{"compound": "substitutional W on the Ni site in amorphous Ni60Nb40", "system": "mean across local environments, one per site", "method": "DFT (r2SCAN)", "remark": "this method missed its lab check; a learned potential made the glass; only 1 site gave a value; sites were chosen for an easy hop of the host's atom", "activation energy of the vacancy hop relative to Ni's own (barrier difference less binding) [eV]": -0.01}
{"compound": "substitutional Sb on the Ni site in amorphous Zr61Ni39", "system": "mean across local environments, one per site", "method": "PBEsol on r2SCAN geometries", "remark": "the same calculation in r2SCAN missed its lab check; a learned potential made the glass; some hops differ from the host atom's; some hops end in hardly any well; only 2 sites gave a value; sites were chosen for an easy hop of the host's atom", "activation energy of the vacancy hop relative to Ni's own (barrier difference less binding) [eV]": -0.21}
{"compound": "substitutional Ru on the Ni site in amorphous Ni50Ta50", "system": "mean across local environments, one per site", "method": "RPBE on r2SCAN geometries", "remark": "the same calculation in r2SCAN missed its lab check; a learned potential made the glass; only 2 sites gave a value; sites were chosen for an easy hop of the host's atom", "activation energy of the vacancy hop relative to Ni's own (barrier difference less binding) [eV]": -0.32}
{"compound": "substitutional Al on the Ni site in amorphous Ni50Zr50", "system": "mean across local environments, one per site", "method": "PBEsol on r2SCAN geometries", "remark": "the same calculation in r2SCAN missed its lab check; a learned potential made the glass; some hops differ from the host atom's; only 2 sites gave a value; sites were chosen for an easy hop of the host's atom", "activation energy of the vacancy hop relative to Ni's own (barrier difference less binding) [eV]": -0.25}
{"compound": "substitutional Ru on the Ni site in amorphous Ni60Nb40", "system": "mean across local environments, one per site", "method": "RPBE on r2SCAN geometries", "remark": "the same calculation in r2SCAN missed its lab check; a learned potential made the glass; only 2 sites gave a value; sites were chosen for an easy hop of the host's atom", "activation energy of the vacancy hop relative to Ni's own (barrier difference less binding) [eV]": -0.10}
{"compound": "substitutional Rh on the Ni site in amorphous Ni50Ta50", "system": "mean across local environments, one per site", "method": "DFT (r2SCAN)", "remark": "this method missed its lab check; a learned potential made the glass; only 2 sites gave a value; sites were chosen for an easy hop of the host's atom", "activation energy of the vacancy hop relative to Ni's own (barrier difference less binding) [eV]": -0.25}
{"compound": "substitutional Cu on the Ni site in amorphous Ni55W45", "system": "mean across local environments, one per site", "method": "RPBE on r2SCAN geometries", "remark": "the same calculation in r2SCAN missed its lab check; a learned potential made the glass; only 1 site gave a value; sites were chosen for an easy hop of the host's atom", "activation energy of the vacancy hop relative to Ni's own (barrier difference less binding) [eV]": 0.06}
{"compound": "substitutional Mo on the Ni site in amorphous Ni55W45", "system": "mean across local environments, one per site", "method": "RPBE on r2SCAN geometries", "remark": "the same calculation in r2SCAN missed its lab check; a learned potential made the glass; only 1 site gave a value; sites were chosen for an easy hop of the host's atom", "activation energy of the vacancy hop relative to Ni's own (barrier difference less binding) [eV]": -0.22}